Computed values

the lanthanum zinc gallium germanide LaZn2GaGe in P4/nmm was studied in DFT-r2SCAN, where its Ga quadrupolar coupling constant C_Q (absolute value) equals 33.9 MHz, its highest ν_NQR(Ga) equals 16.9 MHz, its principal component of the electric field gradient at the germanium site equals 2.80 ×10²¹ V/m², its Ge-site field-gradient asymmetry parameter equals 0.00, its Ge quadrupolar coupling constant C_Q (absolute value) equals 13.3 MHz and its highest ν_NQR(Ge) equals 2.21 MHz. intermetallic Sr2Pd2Zn3 in C2/m was studied in DFT-r2SCAN, where its Pd quadrupolar coupling constant C_Q (absolute value) equals 169 MHz and its highest ν_NQR(Pd) equals 47.1 MHz. Within DFT-r2SCAN, intermetallic Zr3NiRh2Ga3 in P-62m is found to have a Ni quadrupolar coupling constant C_Q (absolute value) of 12.6 MHz, a highest ν_NQR(Ni) of 6.30 MHz, a principal component of the electric field gradient at the rhodium site of 17.0 ×10²¹ V/m², a Rh-site field-gradient asymmetry parameter of 0.00, a principal component of the electric field gradient at the gallium site of -3.57 ×10²¹ V/m² and a Ga-site field-gradient asymmetry parameter of 0.76. Within DFT-r2SCAN, VNi2Pt2 in C2/c is found to have a Ni quadrupolar coupling constant C_Q (absolute value) of 11.1 MHz and a highest ν_NQR(Ni) of 5.64 MHz. Within r2SCAN+rVV10, Gd5CoSb2 in Pnma is found to have a Sb quadrupolar coupling constant C_Q (absolute value) of 53.4 MHz and a highest ν_NQR(Sb) of 14.2 MHz. Within DFT-r2SCAN, Ni3GeAs in Pmmn is found to have an As quadrupolar coupling constant C_Q (absolute value) of 63.5 MHz and a highest ν_NQR(As) of 32.5 MHz. Within DFT-r2SCAN, NaCuHfSe3 in Pnma is found to have a Cu quadrupolar coupling constant C_Q (absolute value) of 10.5 MHz, a highest ν_NQR(Cu) of 5.30 MHz, a principal component of the electric field gradient at the hafnium site of -6.93 ×10²¹ V/m², a Hf-site field-gradient asymmetry parameter of 0.43, a Hf quadrupolar coupling constant C_Q (absolute value) of 565 MHz and a highest ν_NQR(Hf) of 119 MHz. the titanium niobium germanide Ti2NbGe in P4/mmm was studied in DFT-r2SCAN, where its Nb quadrupolar coupling constant C_Q (absolute value) equals 46.8 MHz, its highest ν_NQR(Nb) equals 7.79 MHz, its principal component of the electric field gradient at the germanium site equals -3.77 ×10²¹ V/m², its Ge-site field-gradient asymmetry parameter equals 0.00, its Ge quadrupolar coupling constant C_Q (absolute value) equals 17.8 MHz and its highest ν_NQR(Ge) equals 2.97 MHz. the lanthanum gadolinium oxide La3GdO in Pm-3m was studied in r2SCAN+rVV10, where its O quadrupolar coupling constant C_Q (absolute value) equals 0.054 MHz and its highest ν_NQR(O) equals 0.016 MHz. Within r2SCAN+rVV10, the barium ruthenium antimonide BaRuSb2 in Cmcm is found to have a Ru quadrupolar coupling constant C_Q (absolute value) of 10.8 MHz and a highest ν_NQR(Ru) of 3.24 MHz. Eu(BF4)2 in C2/m was studied in DFT-r2SCAN, where its B quadrupolar coupling constant C_Q (absolute value) equals 0.096 MHz and its highest ν_NQR(B) equals 0.054 MHz. Within DFT-r2SCAN, the iron cobalt ruthenium phosphide Fe2CoRuP2 in Pmc21 is found to have a Ru quadrupolar coupling constant C_Q (absolute value) of 56.5 MHz and a highest ν_NQR(Ru) of 16.0 MHz.